DFT results

half-Heusler HfPtGe in F-43m | LDA (VWN) | directionally averaged hole effective mass (harmonic mean): 0.308 mₑ
Zr2N in I41/amd, No. 141, +4.5% biaxial strain in the (001) plane, other dimensions held | r2SCAN meta-GGA (remark: without LO-TO splitting) | top zone-centre optical mode: 496 1/cm
MgGeBi2 in I-42d | r2SCAN meta-GGA | E_form: 0.04 eV atom⁻¹
KLiCdO2 in C2/m, No. 12 | MACE-MPA-0+D3(BJ) (machine-learned potential) | min. optical phonon freq. at Γ (imag. as negative): 52.99 1/cm
ZnAlSbTe in R3m, No. 160 | DFT (PBEsol) | volume per atom: 28.5 Å³ per atom
Ba2AuAs in R3m | PET-OMat-S (machine-learned potential) | volume per atom: 39.4 Å³ per atom
TaNbV3 in Cm, No. 8, at 12 GPa | DFT (PBEsol) | theoretical band gap Eg: 0.00 eV
RbBr2 in C2/m, No. 12 | HSE06 hybrid DFT (remark: without LO-TO splitting) | top zone-centre optical mode: 254 1/cm
TiO3 in P63/mmc, No. 194 | r2SCAN meta-GGA | volumetric mass density: 2.865 g cm⁻³ | mean distance to the closest neighbouring atom: 1.913 angstrom | a: 5.601 angstrom | unit cell dimension c: 4.091 angstrom | mean distance between the titanium site and the 6 closest atoms: 1.913 angstrom
Rb2CaCdAs2 in P-4m2 | HSE06 hybrid DFT | theoretical minimum direct band gap: 1.316 eV
ScAlN2 in P3m1 | G0W0+BSE | binding energy E_bind of the lowest momentum-direct exciton: 0.325 eV | n at 589 nm including e–h interaction: 2.523
LaNiCuGa in R3m, -3% uniaxial strain along [1-100] | MACE-MPA-0 (machine-learned potential) | strain-induced change in total energy: 5.306 meV atom⁻¹ | uniaxial stress (+ tensile, − compressive): -2.998 GPa